Computed values

Formula & Functional & Remark & Result \\
\hline
CuZn (110) bonded to scandium oxide (110) & r2SCAN+rVV10 & this method failed a lab check: a work of adhesion's change between two substrates & work of separation 0.960 J/m²; effective work of adhesion min(W$_{sep}$, 2γ_metal) 0.957 J/m²; wetting angle θ 114 degrees \\
Fm-3m TaC(100) on I-4 BAsO4(100) & r2SCAN+rVV10 & this method failed a lab check: work of separation & work of separation 1.76 J/m² \\
I41/amd TiO2(112) on Pa-3 RuS2(100) & r2SCAN+rVV10 & - & work of separation 1.67 J/m²; closest atomic contact across the interface 2.12 angstrom; dipole-induced potential shift at the interface 0.473 eV \\
SrCaGe (100) deposited on lead sulfide (100) & r2SCAN+rVV10 & - & work of separation 1.10 J/m²; closest atomic contact across the interface 2.76 angstrom; dipole-induced potential shift at the interface -1.43 eV \\
Cu$_{2}$HgSiTe$_{4}$ (001) deposited on tetragonal barium titanate (100) & r2SCAN+rVV10 & - & work of separation 0.595 J/m²; closest atomic contact across the interface 1.93 angstrom; dipole-induced potential shift at the interface 0.365 eV \\
neodymium antimonide (100) deposited on hexagonal yttrium disilicide (10$\bar{1}$0) & r2SCAN+rVV10 & - & work of separation 1.02 J/m²; closest atomic contact across the interface 2.72 angstrom; contact potential difference -0.613 eV \\
Sr$_{3}$SnO (100) deposited on neodymium monosulfide (100) & r2SCAN+rVV10 & - & work of separation 0.890 J/m²; closest atomic contact across the interface 3.09 angstrom; contact potential difference 0.987 eV \\
cubic cadmium sulfide (111)A deposited on Bi$_{2}$Se$_{3}$O$_{10}$ (100) & r2SCAN+rVV10 & - & work of separation 0.742 J/m²; closest atomic contact across the interface 2.28 angstrom; dipole-induced potential shift at the interface -1.21 eV \\
nickel monoaluminide (110) bonded to strontium hafnate (001) & r2SCAN+rVV10 & this method failed a lab check: a work of adhesion's change between two substrates & work of separation 1.55 J/m²; effective work of adhesion min(W$_{sep}$, 2γ_metal) 1.55 J/m²; wetting angle θ 103 degrees \\
rhodium monotelluride (10$\bar{1}$1) deposited on molybdenum phosphide (10$\bar{1}$1) & r2SCAN+rVV10 & - & work of separation 2.24 J/m²; closest atomic contact across the interface 2.22 angstrom; contact potential difference 0.265 eV \\
Fm-3m HoTe(100) on Fm-3m ZrO2(111) & r2SCAN+rVV10 & this method failed a lab check: work of separation & work of separation 0.746 J/m² \\
Fd-3m NdPt2(110) on F-43m CdSe(110) & r2SCAN+rVV10 & this method failed a lab check: work of separation & work of separation 1.52 J/m² \\